With LDA, we obtain for tetragonal vanadium dioxide (I4/m) (under 10 GPa pressure) a calculated VBM–CBM gap of 0.00 eV. In experiments on VO2 (P21/c) at ambient pressure, the band gap is 0.6 eV (298 K).
With PBE, we obtain for fluorite-type nickel disilicide (-2% uniaxial deformation along [111]) a calculated VBM–CBM gap of 0.00 eV.
With r2SCAN, we obtain for orthorhombic HfTaSnO6 (Imm2) (remark: doubtful) a calculated VBM–CBM gap of 0.00 eV.
With PBEsol, we obtain for AgCuGeSe3 (Cm) a calculated VBM–CBM gap of 0.00 eV.
With PBE, we obtain for trigonal lanthanum silver oxysulfide (P3m1) (uniaxially strained by +3.6% along [1-100], zero transverse strain) a calculated VBM–CBM gap of 0.34 eV.
With PBE0, we obtain for ScGaO3 (R3c) (at 10 GPa) a calculated VBM–CBM gap of 6.65 eV.
With revTPSS, we obtain for orthorhombic In4NP2As (Amm2) (under 8 GPa pressure) a calculated VBM–CBM gap of 0.00 eV.
With PBE0@PBE, we obtain for monoclinic WMoO6 (P2_1/m) a calculated VBM–CBM gap of 3.28 eV.